DFT results

Task: estimate the HSE06 on r²SCAN geometries result for an O atom (bonded to 1 Ga and 3 Zn at 1.87 to 2.07 Å) in a-GaZnO (Ga:Zn = 1:1) (defect-free, quenched sample 7) (remark: such values missed their lab check; a learned potential made the glass).
Answer: ¹⁷O NMR quadrupolar coupling parameter C_Q 3.22 MHz

Q: What does PBE0-D3(BJ)/SMD//B3LYP-D4 with no outer waters give for the aqueous equilibrium [Rh(H2O)6]³⁺ + C3H3N2⁻ ⇌ [Rh(C3H4N2)(OH)(H2O)4]²⁺ + H2O (ligand, in any protonation state: pyrazole) (remark: the same calculation in ωB97M-V/SMD missed its lab check; the method's mean absolute error on like measurements is 10.0 log units)?
A: The decadic logarithm of the complexation constant at 25 °C is 36.5.